First-principles data

ErAs on c-BN(001) was studied in DFT-r2SCAN, where its interface energy equals 3.93 J/m².
crystalline Au/HfO2 was studied in DFT-r2SCAN (remark: a learned potential made the glass), where its work function of the parted electrode equals 5.281 eV and its unrelaxed work of separation equals 0.471 J/m².
the Ti4O5(101) [I4/m]/Sb2Te3(0001) [R-3m] interface was studied in r²SCAN+rVV10 (remark: this method failed a lab check: work of separation), where its work of separation equals 2.26 J/m².
the RbLaO2(10-14) [R-3m]/PdS2(001) [Pbca] interface was studied in r²SCAN+rVV10, where its work of separation equals 0.44 J/m², its shortest distance across equals 2.89 Å and its interface dipole equals -1.14 eV.